DFT results

formula & symmetry & system & method & remark & theoretical E$_g$ [eV] \\
\hline
Ru2O3 & R-3c & - & HSE & doubtful & 0.6 \\
Ba$_3$Lu$_2$O$_6$ & I4/mmm, tetragonal & - & RS-DDH+SOC & - & 4.6 \\
Al$_2$BP$_3$ & P3m1, trigonal & -1% biaxial strain in the (0001) plane & HSE & - & 1.7 \\
WRu$_2$Zn & Fm$\bar{3}$m, cubic & at 10 GPa & HISS & - & 0.0 \\
Sc$_3$Si$_2$ & P4/mbm, tetragonal & - & LDA & - & 0.0 \\
NbRuRhCu & Pmmm & - & HSE & - & 0.0 \\
MgAl$_2$B$_6$ & P6/mmm, hexagonal & - & HSE & - & 0.0 \\
CaTlInBrCl3 & Cm & - & GGA-PBEsol & - & 3.0 \\